{"compound": "rhombohedral InKCl3", "space_group": "R-3", "method": "PBEsol", "bulk modulus K [GPa]": 19}
{"compound": "triclinic Ga2InSc6Al3N12", "space_group": "P-1", "method": "PET-OMat-S (machine-learned potential)", "bulk modulus K [GPa]": 201}